DFT results

| compound | case | functional | remark | ionisation potential averaged over the two faces [eV] | mean of the top- and bottom-surface EAs [eV] | computed band gap (counting any surface states) [eV] |
|---|---|---|---|---|---|---|
| a free-standing (112) film of 12 cation layers cut from tetragonal (P42/nmc) ZrO2 | indexed on a 3.6 × 3.6 × 5.2 Å cell, bare | r2SCAN+rVV10 | not checked against measurements; the k-mesh can miss a band edge | 6.33 | 2.40 | 3.93 |